* Fe₆Co₃SiGe₂ [C2/m]: HSE electronic density of states near the Fermi level (within about 0.4 eV) 0.283 states/eV per atom, near-EF spin polarization -10.91 %, maximum local spin moment 3.177 μ_B, enthalpy of mixing ΔH_mix from the P4/mmm end members Fe₂CoGe and Fe₂CoSi 2.148 meV atom⁻¹
* Cu₂ZrAs₂ [P3̄m1]: DFT-LDA E_f -0.50 eV atom⁻¹
* Mg₂Pd₃Sb [P3̄m1]: HSE12 electronic density of states near the Fermi level (within about 0.2 eV) 0.270 states/eV per atom
* ZrSHCl [R3m], -1.2% strain applied along the [11̄00] axis: HSE06+D3(BJ) calculated energy band gap 2.96 eV
* MnAlSi [I4/mmm]: PBEsol+SOC electronic density of states near the Fermi level (within about 0.2 eV) 0.749 states/eV per atom
* YCo₂Ge₂ [I4/mmm], under biaxial strain of -1.5% in the (001) plane: BEEF-vdW V/N 15.7 Å^3/atom
* TaCo₃S₄ [P4̄3m], lattice parameters set to VCo₃S₄ values: MACE-MPA-0 (machine-learned potential) (remark: without LO-TO splitting) highest optical phonon frequency at Γ 383 cm^-1
* GaSb₂BAs₄ [P3m1], lattice parameters set to GaAl₂BAs₄ values: r²SCAN lowest zone-centre optic mode frequency (negative when imaginary) -64.63 cm^-1
* La2In3AgS8 [Imm2]: r²SCAN V/N 25.9 Å^3/atom
* AlTiSiN [P6₃mc]: HISS calculated energy band gap 0.00 eV
* MoTaNbAl₉ [Fmm2]: GGA-PBEsol E_f -0.34 eV atom⁻¹
* KAg2SbSe4 [I-42m], +0.5% biaxial strain in the (100) plane: GGA-PBEsol electronic density of states near the Fermi level (within about 0.2 eV) 0.035 states/eV per atom, strain energy 0.094 meV atom⁻¹, mean in-plane normal stress in the tension-positive convention 0.105 GPa
* Mg₃BN₃ [P4/mmm]: HSE (remark: doubtful) reciprocal of the direction-averaged inverse hole effective mass 0.975 mₑ
* HfZrB2 [Amm2]: r²SCAN V/N 13.2 Å^3/atom
* AlHfZn [I4mm]: r²SCAN+rVV10 in-plane ρλ product 9.346 10⁻¹⁶ Ω m², ρλ along the c-axis 25.20 10⁻¹⁶ Ω m²
* B₂NP [R3m], under biaxial strain of +1.5% in the (101̄0) plane: GGA-PBEsol strain energy 6.617 meV atom⁻¹, mean in-plane normal stress in the tension-positive convention 8.067 GPa
* MgCu₂SiSe₄ [Pmn2₁], shear strain of +2.25% between the [010] and [100] directions: r²SCAN strain energy 0.838 meV atom⁻¹, σ_shear 0.545 GPa
* Pb₄Se₃S [Cm]: GGA-PBEsol (remark: doubtful) lattice parameter a 15.35 Å, interaxial angle β in the conventional cell 127.2 degrees
* Ti₇Ge [Pm3̄]: r²SCAN+SOC electronic density of states near the Fermi level (within about 0.2 eV) 1.492 states/eV per atom
* La₂Hf₂O₇ [C2/m]: r²SCAN (remark: without LO-TO splitting) highest optical phonon frequency at Γ 798 cm^-1; vs measured: La2Hf2O7 (pyrochlore, Fd-3m): highest zone-centre phonon = 755 cm⁻¹ (powder, highest Raman-active mode, F2g, Raman spectroscopy)
* ZnTa2N4 [Fd-3m]: HISS calculated energy band gap 1.66 eV
* MnIr8 [I4/mmm]: rev-vdW-DF2 electronic density of states near the Fermi level (within about 0.2 eV) 0.863 states/eV per atom, near-EF spin polarization 1.67 %, maximum local spin moment 2.306 μ_B
* SrPtAs₂O₈ [C2/m]: HSE calculated energy band gap 3.35 eV
* AlB₂ [P6/mmm]: GGA-PBEsol electronic density of states near the Fermi level (within about 0.4 eV) 0.125 states/eV per atom, unscreened plasma energy averaged over polarisation directions 9.039 eV, Drude plasma frequency for light polarized in the basal plane 8.357 eV, Drude plasma frequency for light polarized along c 10.27 eV, product of resistivity and electron mean free path, averaged over directions 8.999 10⁻¹⁶ Ω m², in-plane ρλ product 10.83 10⁻¹⁶ Ω m²
* Ag2ZnPbS2Te2 [Fmm2]: vdW-DF-cx electronic density of states near the Fermi level (within about 0.2 eV) 0.300 states/eV per atom
* coesite (SiO₂), under biaxial strain of -1% in the (010) plane: r²SCAN strain energy 1.796 meV atom⁻¹, mean in-plane normal stress in the tension-positive convention -2.519 GPa
* Sr₃CaH₈ [I4/mmm]: SevenNet-0 (machine-learned potential) bulk modulus 35 GPa
* La3O4Br [P4/mmm], on the lattice of Ac3O4Br: HSE calculated energy band gap 4.05 eV
* LaScPt₂Zn [I4̄m2]: HSE (remark: without LO-TO splitting) highest optical phonon frequency at Γ 237 cm^-1
* Hf₃ZrSe₈ [P3̄m1]: rVV10 V/N 25.9 Å^3/atom
* BaPbSO₆ [P312], lattice parameters set to RaPbSO₆ values: PET-MAD-S 1.6 (machine-learned potential) lowest zone-centre optic mode frequency (negative when imaginary) 92.73 cm^-1
* Ra3BaO4 [Cmmm]: optPBE-vdW lowest zone-centre optic mode frequency (negative when imaginary) 42.99 cm^-1